[SevenNet-l3i5 (machine-learned potential)] ZrSnSTe3, sheet: formation energy from the elements = -0.61 eV atom⁻¹
[MACE-MPA-0 (machine-learned potential)] SnSi3Ge4 in Amm2, #38: formation energy from the elements = 0.32 eV atom⁻¹
[PBE+D3(BJ)] MnGaAlSe4 in R3m, #160: formation energy from the elements = -0.53 eV atom⁻¹
[LDA] MgCd4Zn3O8 in Pm, #6 (remark: doubtful: it includes the strain energy of another functional's geometry): formation energy from the elements = -1.57 eV atom⁻¹
[LDA] Sb4Se3STe2 in Pm, #6 (remark: doubtful: it includes the strain energy of another functional's geometry): formation energy from the elements = -0.18 eV atom⁻¹
[SevenNet-l3i5 (machine-learned potential)] Ga4As3Sb in Cm, #8: formation energy from the elements = -0.26 eV atom⁻¹
[r2SCAN] BaSrCu4O4 in I-4m2: formation energy from the elements = -1.53 eV atom⁻¹
[r2SCAN] HfGe2TiO8 in C222, #21 (remark: doubtful: it includes the strain energy of another functional's geometry): formation energy from the elements = -2.66 eV atom⁻¹
[PET-MAD-S 1.6 (machine-learned potential)] Sr2CaMgF8 in I4/mmm, #139: formation energy from the elements = -4.06 eV atom⁻¹
[LDA] alpha-Si3N4 in P31c (remark: doubtful: it includes the strain energy of another functional's geometry): formation energy from the elements = -1.48 eV atom⁻¹; vs experiment: formation enthalpy -828.9 kJ/mol (α)
[PBEsol] ZrGeSi in C2/c: formation energy from the elements = -0.65 eV atom⁻¹
[BLYP] rutile VO2 in P42/mnm (remark: doubtful: it includes the strain energy of another functional's geometry): formation energy from the elements = -2.44 eV atom⁻¹; vs experiment: formation enthalpy -713 kJ/mol (tetragonal)